- VNbCu6Te8 [P-42m, tetragonal], Nb_{V} defect, growth conditions giving the lowest defect formation energy: r2SCAN+rVV10 with HSE06 band edges E_form (EF at midgap) 0.01 eV
- AlPd2Hf2Sb [I-42d, tetragonal], N_{Sb} defect, growth conditions giving the lowest defect formation energy: r2SCAN with HSE06 band edges (remark: further charges may be stable) E_form (EF at midgap) 5.71 eV
- Bi2Si3O9 [P63/m], C on O's site, site 12i at 0.08 0.66 0.61, in the growth that favours it most: r2SCAN with HSE06 band edges E_form (EF at midgap) 5.42 eV
- beta-TiAl2O5, F_{O} defect, 8f site at (0, 0.04, 0.62), most favorable growth conditions for the defect: r2SCAN with HSE06 band edges E_form (EF at midgap) -0.91 eV
- ordered Mg0.5Zn0.5O [R-3m, rhombohedral], Al_{Zn} defect, growth conditions giving the lowest defect formation energy: r2SCAN with HSE06 band edges E_form (EF at midgap) -0.41 eV
- Al4B6O15 [R3], F on O's site, site 9b at 0.17 0.8 0.9, in the growth that favours it most: r2SCAN with HSE06 band edges E_form (EF at midgap) 1.68 eV
- 3R-GaAgO2, H_{i} defect, in equilibrium with the competing phases the host would decompose into: r2SCAN with HSE06 band edges E_form (EF at midgap) 1.45 eV
- WCa3O6 [R-3, rhombohedral], Sm_{Ca} defect, growth conditions giving the lowest defect formation energy: r2SCAN with HSE06 band edges (remark: further charges may be stable) E_form (EF at midgap) -0.97 eV